Computed values

When the reaction NH2(surface) + 1/2 F2(g) → F(surface) + 1/2 N2(g) + H2(g) on AlN(10-10), with one NH2 on each top Al and one H on each top N, after replacing 6.5 NH2 per nm² by F (0.93 nm² cell) is calculated with rev-vdW-DF2//r2SCAN+rVV10 (remark: not checked against measurements), the mean energy change of the reaction on going from zero to this coverage is -3.04 eV.

We ran RPBE//rev-vdW-DF2 on *SiH(CH3)2 → *Si(CH3)2 + *H over Ru(0001) (remark: not checked against measurements) and found that its ΔEr (each adsorbed species calculated separately) is -0.03 eV.

We ran r2SCAN+rVV10 on lithium- and silicon-codoped wurtzite AlN, with 8.33% and 16.7% of cation sites occupied, respectively (stress-free, one quasi-random Al36Si8Li4N48 cell) (remark: this method missed its lab check) and found that its ion-clamped dielectric constant perpendicular to c is 4.23 and its ε∞,∥ is 4.39.

When gaseous ZrF4(NHMe2) (name: (dimethylamine)tetrafluorozirconium) is calculated with PBE0-D3(BJ)//ωB97X-D3(BJ) (remark: not checked against measurements), the vertical IE is 10.96 eV and the adiabatic IP (cation fragments into a weakly bound complex) is 8.68 eV.

We ran B2GP-PLYP-D3(BJ)//ωB97X-D3(BJ) on the gas-phase dissociation MoCp2Me → MoCpMe + Cp (remark: not checked against measurements) and found that its bond dissociation energy D_0 is 4.44 eV.

When Cl/α-Al2O3(0001) (bare surface) (coverage 0.73 per nm²) is calculated with rev-vdW-DF2//r2SCAN+rVV10 (remark: not checked against measurements; the gap nearly closes, so it's sensitive to the cell and method), the binding energy to the surface (negative if bound) is -1.99 eV and the adsorption energy per half Cl2 molecule consumed, free Cl2 as reference is -0.57 eV.

When Sn substituting for Ga in zinc blende AsGa in F-43m (charge +1) is calculated with r2SCAN, the mean QTAIM charge q(As) of 4 atoms 2.6 Å from the centre of the defect is -0.66 e and the mean QTAIM charge q(Ga) of 11 atoms 4.1 Å from the centre of the defect is 0.67 e.

When Cr on Si's site in α-quartz SiO2 in P3221 (charge -2, spin 2, about C2 symmetry, nucleus: O with 2 Si at 1.60 to 1.63 Å, 3.47 Å from the atom with the most spin, mean of 2 alike) is calculated with PBEsol on HSE06 geometries, the isotropic ¹⁷O hyperfine constant A_iso is -0.49 MHz, the uniaxial hyperfine constant b of the oxygen-17 nucleus (A∥ = a + 2b) is -0.26 MHz, the nuclear quadrupole coupling constant of ¹⁷O is -5.11 MHz and the spin-up minus spin-down electron count in the atom's Voronoi cell is 0.006 electrons.

We ran r2SCAN on r2SCAN+rVV10 geometries on a surface Ni atom (bonded to 6 Al and 4 Ni, and to C of the adsorbate; level with the adsorbate-free surface's top heavy atom) beside intact adsorbed CO on clean NiAl(110) surface (coverage 1.08 per nm²) and found that its Ni Bader charge (ground state) is -1.22 e and its Ni Bader charge (core-hole state, incl. hole charge) is -0.54 e.

We ran HSE06 on La on Zr's site in a stack of orthorhombic Hf0.5Zr0.5O2 between TiN(111) electrodes with 5.6 more O per nm² (5.2 Å from the electrode's outer plane at interface 1, in the orthorhombic Hf0.5Zr0.5O2, at a site bonded to 7 O, 6.3×10¹³ per cm²) (remark: one site in one model; run without spin; a hybrid's energy for a metal is a doubtful reference; not checked against measurements) and found that its energy to form the defect with electrons exchanged at the electrode Fermi level and atoms with dhcp lanthanum and hcp zirconium is -0.66 eV.

When an extra H atom in amorphous Ta2N (in one cell, at the most stable site, with nearby atoms Ta 1.96, Ta 1.97, Ta 2.02 Å away) is calculated with r2SCAN (remark: a learned potential made the glass), the vibrational frequency ν_min of H (lowest of 3 modes, fixed host) is 898 1/cm, the vibrational wavenumber of H in the frozen host (intermediate of three modes) is 1253 1/cm and the hydrogen vibrational wavenumber in the fixed host (highest of three modes) is 1438 1/cm.

We ran ωB97M-V//r2SCAN+rVV10 on pyridine adsorbed on amorphous Ta2O5 with 4.7 OH per nm² (1.27 nm² cell) (remark: not checked against measurements; one patch of a glass that a learned potential made; the slab has a lower form) and found that its energy change on adsorption of the intact molecule (negative if bound) is -1.52 eV.